{"formula": "amorphous HfO2 with 6.7 OH per nm²", "case": "reaction O-H* + SiH3(nBu) → O-SiH2(nBu)* + H2 (SiH3(nBu) = butylsilane), 1.19 nm² cell", "xc": "optB88-vdW//r2SCAN+rVV10", "remark": "r2SCAN+rVV10 missed its lab check on barriers; a lower path may exist; one patch of a glass that a learned potential made", "activation barrier relative to the adsorbed state [eV]": 1.40, "apparent activation energy relative to the separated reactants [eV]": 0.43}
{"formula": "native-oxide model for ruthenium consisting of a disordered RuO₂ layer on Ru(0001) with 3.8 OH per square nanometre", "case": "reaction O-H* + MoO2Br2 → O-MoO2Br* + HBr, simulation cell cross-section 1.57 nm²", "xc": "rev-vdW-DF2//r2SCAN+rVV10", "remark": "r2SCAN+rVV10 missed its lab check on barriers; includes a change of the surface's moments; its electronic state is in doubt; one patch of a glass that a learned potential made; the adsorbed molecule has a nearly broken bond", "activation barrier relative to the adsorbed state [eV]": 0.83}